PET-OMat-S (machine-learned potential) gives Ca4Ir2RuPtN4 (Fmmm) a formation energy of -0.67 eV per atom.